Computed values

Substitutional Ni in hcp ruthenium was studied in DFT (PBEsol) (remark: this method missed its lab check), where its defect relaxation volume equals -2.4 Å3, its dE_f/dε for biaxial strain in the (001) plane, tension positive equals 75 meV/% and its slope of defect formation energy vs. axial tensile strain, uniaxial stress in the [100] direction equals 28 meV/%. Within DFT (r2SCAN), monoclinic (P21/c) Hf0.5Zr0.5O2 with C on 3.12% of the cation sites (stress-free, one quasi-random Zr16Hf15CO64 cell) is found to have a mean static dielectric constant at fixed strain of 18.2, a minimum principal value of the static relative permittivity tensor at fixed strain of 15.5, a median principal value of the static relative permittivity tensor, constant strain of 19.0 and a largest principal static dielectric constant at fixed strain of 20.0. Within LAK on r²SCAN geometries, a Ga atom (bonded to 4 O; 2.66 Å from the defect) at interstitial H (charge -1; as a hydroxyl; nearest metals Zn at 2.4 Å, Zn at 2.6 Å, Zn at 2.6 Å, Ga at 2.7 Å and In at 2.7 Å) in amorphous In-Ga-Zn oxide (In:Ga:Zn = 1:1:4) (remark: such values missed their lab check; a learned potential made the glass; the structure isn't a minimum in HSE06; it may ionize in a larger cell; metals trap two of the electrons, and in HSE06 such forms are almost never as stable as charge +1; the sign means little, as η is near 1) is found to have a gallium-71 quadrupolar coupling C_Q of -11.0 MHz. CF on hydroxylated α-Al₂O₃(0001) with 15.3 bridging OH per nm² (not dissociated, surface concentration 0.73E14 cm-2) was studied in r²SCAN+rVV10, where its shortest interfacial C-O bond, adsorbate C to substrate O equals 1.55 Å and its largest change in carbon-fluorine bond length on adsorption equals 0.111 Å. Within optB88-vdW//rev-vdW-DF2, the reaction MoCl5(g) + 2 SiHCl3(g) + 9/2 H2(g) → MoSi2(s) + 11 HCl(g) (remark: this method missed its lab check, putting depositions too far uphill) is found to have a ΔE_rxn (electronic) of 4.64 eV, a reaction free energy at 200 °C with each gas at 1 bar of 2.35 eV, a reaction free energy at 300 °C with each gas at 1 bar of 1.88 eV and a reaction free energy at 400 °C with each gas at 1 bar of 1.41 eV. Within DFT (PBEsol), randomly placed Hf atoms on Al sites in HfAl (space group Cmcm, #63) (defect-to-lattice-site ratio 6.2:100, corresponding to 12% of the aluminum positions) is found to have a shortest Al–Al distance of 2.58 Å, a minimum interatomic distance r_min for Al-Hf pairs of 2.72 Å and a shortest Hf–Hf distance of 2.77 Å. Within RPBE on r²SCAN geometries, Ir on Ti's site in amorphous Ti42C17N41 (mean over sites) (remark: not checked against measurements; a learned potential made the glass; sites were chosen for an easy hop of the host's atom) is found to have a hopping barrier to a neighbouring vacant Ti site of 0.92 eV. Within HSE06 ΔSCF, an O atom (bonded to 1 H at 0.98 Å, 2 Al at 1.86 to 1.97 Å and 1 Zr at 2.69 Å; bonded to the added H; 1.2 Å into the amorphous Al2O3 from the interface) at interstitial H (charge +1; 1.5 Å into the amorphous Al2O3 from the interface) in a stack of Hf₀.₅Zr₀.₅O₂ (orthorhombic, (100) orientation) on Al₂O₃ (amorphous) (remark: atoms' shifts narrowly missed their lab check; one small model of the interface; the alloy is an ordered stand-in) is found to have an O 1s binding energy shift with respect to the same atom without the defect of 2.67 eV. SiH3NMe2 adsorbate on the bare Pt(111) surface (coverage 0.94 per nm², reacted: split into SiC2H6N (on Pt) and 3 × H (on Pt), 3 Si-H bonds opened) was studied in vdW-DF2, where its shortest interfacial Si-Pt bond, adsorbate Si to substrate Pt equals 2.31 Å. Within DFT (LDA), tetragonal (P42/nmc) ZrO2 with Gd on 6.25% of the cation sites and compensating vacancies on 1.56% of the O sites (clamped to the polar phase's (001) plane at +1% biaxial strain, in its own lowest orientation, one quasi-random Zr30Gd2O63 cell) (remark: not checked against measurements; 4f levels left out) is found to have a computed VBM–CBM gap (counting any defect levels) of 4.0 eV. Within HSE06 on r²SCAN+rVV10 geometries, a free-standing (010) slab of monoclinic (P21/c) Hf₀.₅Zr₀.₅O₂ with 6 cation layers (layer-by-layer Hf/Zr alternation, 1 O per surface exchanged for Cl (2 Cl per O) in a 27 Å² cell) (remark: not checked against measurements; the k-mesh can miss a band edge) is found to have an electron affinity Eea of the termination with the higher vacuum energy, using the bulk conduction band edge of 3.95 eV and a bulk-referenced electron affinity (lower-vacuum-level side) of 3.48 eV. Interstitial Na in ferroelectric lithium tantalate (space group R3c, #161) was studied in DFT (r2SCAN), where its shortest Na–O separation, defect charge 0 equals 2.08 Å.